Within HSE06 hybrid DFT, Ta_{Al} in α-alumina (space group R3̄c, #167) (neutral defect with 2 unpaired electrons) (remark: the force constants are rough) is found to have a Ta–O stretching force constant for the nearest O atom of 13.8 eV/Å², a bond-stretching force constant between tantalum and its 2nd closest oxygen atom of 14.7 eV/Å², a spring constant for stretching between tantalum and the 3rd closest oxygen atom of 12.1 eV/Å², a k_stretch(Ta–O) for the 4th nearest O of 8.9 eV/Å², a k_stretch(Ta–O) for the 5th nearest O of 8.0 eV/Å² and a k_stretch(Ta–O) for the 6th nearest O of 11.1 eV/Å².